SrPt5 (space group P6/mmm)
functional: r²SCAN
density ρ: 15.75 g/cm³
energy of cohesion: 5.63 eV/atom
total density of states (TDOS) at EF: 0.50 per eV per atom
experiment: density 16.14 g/cm³ (Cu5Ca type)

rubidium telluride (Rb2Te) (space group P63/mmc, #194)
functional: r²SCAN
density ρ: 3.86 g/cm³
E_compound − E_competing phases: 31 meV atom⁻¹
energy of cohesion: 2.43 eV/atom
experiment: Rb2Te (phase not stated): density 3.62 g/cm³ (pycnometric)

BaCeF6 (space group R-3)
functional: r²SCAN
density ρ: 5.32 g/cm³
E_compound − E_competing phases: 60 meV atom⁻¹
energy of cohesion: 5.47 eV/atom
experiment: BaCeF6 (hexagonal): density 5.62 g/cm³ (X-ray density)

La3Po4 (space group I41/amd)
functional: r²SCAN
density ρ: 7.46 g/cm³
E_compound − E_competing phases: 98 meV atom⁻¹
energy of cohesion: 4.38 eV/atom
total density of states (TDOS) at EF: 0.69 per eV per atom